Formula & Symmetry & Case & Functional & E$_{f}$ [eV] \\
\hline
Au$_{8}$Ca$_{3}$Si$_{3}$ & P-1, triclinic & neutral Si-on-Au antisite defect (site 4 of 4), 28 atoms per supercell, pure elements as reference & PBEsol & 0.74 \\
Zr2AgAl & P4/mmm & neutral Al vacancy, 32-atom cell, from the pure elements & r²SCAN & 2.98 \\